Calculated properties

According to r²SCAN+rVV10, 3-layer WSe₂ with AbA BcB AbA stacking (sites lettered from the bottom, anions in capitals, doped by two symmetric gates, carriers at 300 K, atoms held fixed) (remark: not checked against measurements) has a layer-resolved hole fraction (layer 1 from the bottom, n_h = 3×10¹³ cm⁻²) of 0.24, a layer-resolved hole fraction (layer 2 from the bottom, n_h = 3×10¹³ cm⁻²) of 0.52, a layer-resolved hole fraction (layer 3 from the bottom, n_h = 3×10¹³ cm⁻²) of 0.24, a layer-resolved hole fraction (layer 1 from the bottom, n_h = 1×10¹³ cm⁻²) of 0.21, a layer-resolved hole fraction (layer 2 from the bottom, n_h = 1×10¹³ cm⁻²) of 0.58 and a layer-resolved hole fraction (layer 3 from the bottom, n_h = 1×10¹³ cm⁻²) of 0.21.